Simulation summary

transition-state theory on HSE06-D3(BJ)//r2SCAN+rVV10 predicts that dicarbonyl(cyclopentadienyl)(ethyl)ruthenium adsorbed on a full inhibitor layer of acetylacetone (enol) (bound by Hacac + NH2* → C5H7O2* + NH3; 3.4 per nm²) on non-crystalline Si3N4 with 4.3 surface NH2 and 4.3 surface NH per square nanometer (1.16 nm² periodic slab model) (remark: not checked against measurements; one patch of a glass that a learned potential made; the slab has a lower form; with estimated vibrations) has an Arrhenius activation energy for molecular desorption (250 °C) of 0.54 eV, a log10 of the rate coefficient for molecular desorption in s⁻¹ at 150 °C of 11.4 and a log10 of the rate coefficient for molecular desorption in s⁻¹ at 250 °C of 12.7.

transition-state theory on rev-vdW-DF2//r2SCAN+rVV10 predicts that (benzene)(1,3-cyclohexadiene)ruthenium adsorbed on a full inhibitor layer of aniline (bound by aniline → C6H6N* + ½ H2; 1.9 per nm²) on clean ruthenium (0001) surface (1.57 nm² periodic slab model) (remark: not checked against measurements; with estimated vibrations) has an Arrhenius activation energy for molecular desorption (250 °C) of 0.75 eV, a log10 of the rate coefficient for molecular desorption in s⁻¹ at 150 °C of 8.9, a log10 of the rate coefficient for molecular desorption in s⁻¹ at 250 °C of 10.7 and a log10 of the rate coefficient for molecular desorption in s⁻¹ at 350 °C of 11.8.

transition-state theory on HSE06-D3(BJ)//r2SCAN+rVV10 gives tetrakis(dimethylamido)molybdenum adsorbed on a full inhibitor layer of acetylacetone (enol) (bound by Hacac + OH* → C5H7O2* + H2O; 3.6 per nm²), less one molecule per cell, on amorphous Al2O3 with 7.2 OH/nm² (1.11 nm² periodic slab model) (remark: not checked against measurements; one patch of a glass that a learned potential made; the slab has a lower form; with estimated vibrations) an Arrhenius activation energy for molecular desorption (250 °C) of 0.68 eV, a log10 of the rate coefficient for molecular desorption in s⁻¹ at 150 °C of 10.6 and a log10 of the rate coefficient for molecular desorption in s⁻¹ at 250 °C of 12.1.

transition-state theory on optB88-vdW//r2SCAN+rVV10 predicts that MoCl5 adsorbed on a full inhibitor layer of 3-hexyne (bound by hexyne + H* → C6H11*; 2.5 per nm²) on amorphous HfO2 with 6.7 OH/nm² (1.19 nm² periodic slab model) (remark: not checked against measurements; one patch of a glass that a learned potential made; the adsorbed precursor is ionized, so this holds only at about one per cell; with estimated vibrations) has an Arrhenius activation energy for molecular desorption (400 °C) of 0.86 eV, a log10 of the rate coefficient for molecular desorption in s⁻¹ at 250 °C of 8.2, a log10 of the rate coefficient for molecular desorption in s⁻¹ at 400 °C of 10.1 and a log10 of the rate coefficient for molecular desorption in s⁻¹ at 550 °C of 11.3.